SrGe$_{2}$P$_{2}$ in R$\bar{3}$m, rhombohedral by mBEEF (remark: doubtful: it includes the strain energy of another functional's geometry) → formation energy -0.39 eV/atom
TaHfSe$_{3}$Te in Pm, monoclinic by HSE06 (remark: doubtful: it includes the strain energy of another functional's geometry) → formation energy -1.04 eV/atom